{"formula": "V2B3(010) grown on Zr9S2(001)", "xc": "r2SCAN+rVV10", "ideal work of separation [J/m²]": 4.87, "minimum interfacial distance [Å]": 2.49, "Φ(V2B3) − Φ(Zr9S2) [eV]": 0.27}
{"formula": "zinc diphosphide (001) grown on zinc selenide (100)", "xc": "r2SCAN+rVV10", "ideal work of separation [J/m²]": 0.47, "minimum interfacial distance [Å]": 2.32, "dipole-induced potential shift at the interface [eV]": -0.33}
{"formula": "NbIr(100) grown on niobium(110)", "xc": "r2SCAN+rVV10", "ideal work of separation [J/m²]": 5.17, "minimum interfacial distance [Å]": 2.59, "Φ(NbIr) − Φ(Nb) [eV]": -0.17}
{"formula": "zirconium(10-10) grown on scandium oxide (100)", "xc": "r2SCAN+rVV10", "remark": "this method failed a lab check: work of separation", "ideal work of separation [J/m²]": 2.50}
{"formula": "vanadium diboride (10-12)/In4Sn3O12(001) interface", "xc": "r2SCAN+rVV10 with HSE06 band edges", "remark": "this method failed a lab check: a barrier's change between two metals on one substrate", "electron Schottky barrier [eV]": -0.47, "hole Schottky barrier [eV]": 3.25}
{"formula": "P63/mmc Ti2AlC(0001) on I4/mmm Sr2ZnN2(110)", "xc": "r2SCAN+rVV10", "minimum interfacial distance [Å]": 2.04, "dipole-induced potential shift at the interface [eV]": 2.55}
{"formula": "MoSi2N4 monolayer/zirconium ditelluride", "xc": "r2SCAN+rVV10", "unrelaxed separation energy per unit area [J/m²]": 0.273, "monolayer–substrate separation [Å]": 3.518, "WF of the contact [eV]": 5.001, "VL shift on addition of the two-dimensional layer [eV]": -0.151}
{"formula": "AgNbO3/Ba0.5Ca0.5Hf0.75Ge0.25O3 on Ba0.5Ca0.5Hf0.75Ge0.25O3(001)", "xc": "a dielectric-dependent hybrid + spin-orbit coupling", "valence-band edge of AgNbO3 above that of Ba0.5Ca0.5Hf0.75Ge0.25O3 [eV]": 1.088, "theoretical band gap of AgNbO3 [eV]": 2.225, "theoretical band gap of Ba0.5Ca0.5Hf0.75Ge0.25O3 [eV]": 6.196}
{"formula": "niobium pentoxide (100) grown on molybdenum mononitride (11-20)", "xc": "r2SCAN+rVV10", "remark": "it rests on a soft mode; this method missed its lab check", "out-of-plane static ε_r of the film": 39.5}
{"formula": "In(101) on Al2SiO5(001) (andalusite structure)", "xc": "r2SCAN+rVV10", "equilibrium interfacial distance d_0 [Å]": 1.94}
{"formula": "Pd(111) on ThO2(111) (fluorite structure)", "xc": "r2SCAN+rVV10 with HSE06 band edges", "electron Schottky barrier [eV]": 3.20}
{"formula": "bcc tungsten(100) grown on Zn3Mo2O9(10-2)", "xc": "r2SCAN+rVV10", "remark": "this method failed a lab check: work of separation", "ideal work of separation [J/m²]": 2.74}
{"formula": "AuZn(110) grown on silver indium telluride (110)", "xc": "r2SCAN+rVV10", "minimum interfacial distance [Å]": 2.64, "dipole-induced potential shift at the interface [eV]": 0.19}
{"formula": "beryllium in contact with germanium(001)", "xc": "r2SCAN with HSE06 band edges", "electron Schottky barrier [eV]": 0.68, "hole Schottky barrier [eV]": -0.03}
{"formula": "In0.6875Ga0.3125P0.9375Sb0.0625/cadmium sulfide heterostructure on CdS(110)", "xc": "HSE06 + spin-orbit coupling", "valence-band edge of In0.6875Ga0.3125P0.9375Sb0.0625 above that of CdS [eV]": 1.181, "theoretical band gap of In0.6875Ga0.3125P0.9375Sb0.0625 [eV]": 1.173, "theoretical band gap of CdS [eV]": 2.109}
{"formula": "amorphous Si0.8Al0.2O0.76N0.76/gallium nitride interface", "xc": "r2SCAN with hybrid band edges", "remark": "a learned potential made the glass", "hole injection barrier [eV]": 0.177}